Compound	Symmetry	System	Method	Remark	Result	expt.
ZnAlInO4	Imma, no. 74	-	SevenNet-0 (machine-learned potential)	-	formation energy per atom -2.03 eV/atom	-
Cs3RbAu2P2	Pm	-	PBEsol	doubtful	static dielectric constant ε0 15.2	-
LaPd2Si	R-3m, no. 166	same cell size and shape as LaPd2Ga	HISS	without LO-TO splitting	ω_max(Γ) 237 cm-1	-
Mg3S2Se	R3m, no. 160	-	PBEsol	without LO-TO splitting	ω_max(Γ) 363 cm-1	-
TiNbAlN	P-6m2, no. 187	-	PBEsol	without LO-TO splitting	ω_max(Γ) 589 cm-1	-
Fe3N2	I4/mmm, no. 139	uniaxial strain ε = +0.75% along [100]	HSE06	not the ground state	calculated Eg 0.00 eV	-
D019 Fe3Ga	P6_3/mmc, no. 194	-0.8% equibiaxial strain in (10-10)	PBEsol	-	density of electronic states g(E) within roughly 0.2 eV on either side of the Fermi level 0.788 states/eV per atom; near-EF spin polarization 19.19 %; maximum local spin moment 2.133 μB; strain energy per atom 1.324 meV per atom; average in-plane stress (σxx + σyy)/2 (tensile > 0) -2.325 GPa	unstrained Fe3Ga (Fm-3m): ordered moment = 2.18 μB (for Fe, 298 K, site D)
BeZnSe2	P-4m2, no. 115	-	PBEsol	-	average ε∞ 6.703; direction-averaged n(0) 2.589; optical birefringence (extraordinary minus ordinary) 0.019	-
Cd2HgSnS4	Pmm2	-	PBEsol	without LO-TO splitting	ω_max(Γ) 274 cm-1	-
fcc copper	-	+2% strain along [001], no Poisson relaxation	GFN1-xTB (tight binding)	-	strain energy per atom 1.524 meV per atom; uniaxial stress (+ tensile, − compressive) 1.611 GPa	-
Zr2N	P4_2/mnm, no. 136	-	PBEsol	-	lowest zone-centre optic mode frequency (negative when imaginary) 51.91 cm-1	-
RuTiAl	I4mm, no. 107	shear strain of +6.75% between the [110] and [001] directions	TM	-	density of electronic states g(E) within roughly 0.2 eV on either side of the Fermi level 0.885 states/eV per atom; avg. Fermi velocity vF 2.005 10⁵ m/s; near-EF spin polarization -4.46 %; maximum local spin moment 0.413 μB; strain energy per atom 22.72 meV per atom; tangential stress 7.216 GPa	-
Ga4AlP4As	I-4m2, no. 119	-	HISS+SOC	-	calculated smallest valence-to-conduction band gap at the same k-point 2.308 eV	-
Sn3Ge8Si	P3m1, no. 156	shear strain of +4.5% between the [11-20] and [0001] directions	r2SCAN	-	lowest zone-centre optic mode frequency (negative when imaginary) 34.54 cm-1	-
RbScTe2	R-3m, no. 166	uniaxial strain ε = +0.5% along [1-100]	r2SCAN	-	lattice parameter a 4.347 Å; c-axis length 25.30 Å; density 4.654 g/cm³; mean nearest-neighbor separation 3.134 Å; minimum distance from Te to its nearest neighbors 2.971 Å; longest Te–neighbour distance in the first coordination sphere 2.978 Å	-
Cs5AuSOSe	P4mm, no. 99	-	r2SCAN	-	highest Gamma-point phonon wavenumber of the calculated cell 563.2 cm-1	-